[optB88-vdW] Mg₃Sc₄Hf (P4/mmm, no. 123), (110)-oriented surface, t_film = 11.4 Å: electronic DOS in a window of about ±0.2 eV centered on the Fermi energy = 1.390 states/eV per atom
[DFT-LDA] NbNi₄P₂ (P4₂/mnm, no. 136), (001)-oriented surface, t_film = 8.8 Å: electronic DOS in a window of about ±0.2 eV centered on the Fermi energy = 0.785 states/eV per atom
[r²SCAN] Ni₂Se₃ (R3̄c, no. 167): electronic DOS in a window of about ±0.2 eV centered on the Fermi energy = 0.559 states/eV per atom
[GGA-PBEsol] Co₈Sn (I4/mmm, no. 139): electronic DOS in a window of about ±0.2 eV centered on the Fermi energy = 0.990 states/eV per atom, degree of spin polarisation around E_F = -55.79 %, Hill-averaged shear modulus G_H = 92.51 GPa, E_Hill = 241.3 GPa, elastic modulus C11 = 327.6 GPa, elastic modulus C12 = 126.7 GPa
[HISS+SOC] BaRh2B2 (I4/mmm): electronic DOS in a window of about ±0.2 eV centered on the Fermi energy = 0.159 states/eV per atom
[PBEsol+D3] elemental gallium-III (I4/mmm, no. 139), (001)-oriented surface, t_film = 11.2 Å (remark: doubtful): electronic DOS in a window of about ±0.2 eV centered on the Fermi energy = 0.319 states/eV per atom
[GGA-PBEsol] CoPt₅ (Cmmm, no. 65), (010)-oriented surface, t_film = 5.8 Å: electronic DOS in a window of about ±0.2 eV centered on the Fermi energy = 1.450 states/eV per atom, highest spin moment of any atom = 2.123 Bohr magnetons
[DFT-LDA] U₂Co₂In (P4/mbm, no. 127), (100)-oriented surface, t_film = 14.6 Å: electronic DOS in a window of about ±0.2 eV centered on the Fermi energy = 1.770 states/eV per atom, degree of spin polarisation around E_F = 20.73 %, highest spin moment of any atom = 1.569 Bohr magnetons
[r²SCAN+D3(BJ)-ATM+SOC] Hf2CuZn6 (P-3m1), (0001) surface, 11.1 Å film: electronic DOS in a window of about ±0.2 eV centered on the Fermi energy = 0.788 states/eV per atom
[DFT-LDA] CoPt₂ (Cmcm, no. 63): electronic DOS in a window of about ±0.2 eV centered on the Fermi energy = 1.089 states/eV per atom, degree of spin polarisation around E_F = -41.76 %, highest spin moment of any atom = 1.812 Bohr magnetons
[vdW-DF-C09] Zr₂TaSi₂ (P4/mbm, no. 127), (100)-oriented surface, t_film = 6.8 Å: electronic DOS in a window of about ±0.2 eV centered on the Fermi energy = 1.075 states/eV per atom
[GGA-PBEsol] CoPd₂ (C2/m, no. 12), (100)-oriented surface, t_film = 4.8 Å: electronic DOS in a window of about ±0.2 eV centered on the Fermi energy = 1.054 states/eV per atom, degree of spin polarisation around E_F = -61.47 %, highest spin moment of any atom = 2.083 Bohr magnetons
[DFT-LDA] CuBr2 (C2/m), sheet, 3 layers: electronic DOS in a window of about ±0.2 eV centered on the Fermi energy = 0.698 states/eV per atom
[HSE] TiIn₃ (I4/mmm, no. 139), (100)-oriented surface, t_film = 6.2 Å (remark: doubtful): electronic DOS in a window of about ±0.2 eV centered on the Fermi energy = 0.648 states/eV per atom
[HISS+SOC] ZrNiCuSi₂ (I4̄m2, no. 119), (100)-oriented surface, t_film = 7.4 Å: electronic DOS in a window of about ±0.2 eV centered on the Fermi energy = 0.443 states/eV per atom
[r²SCAN] BaIn₂Ga (Amm2, no. 38), (010)-oriented surface, t_film = 10.1 Å (remark: doubtful): electronic DOS in a window of about ±0.2 eV centered on the Fermi energy = 0.438 states/eV per atom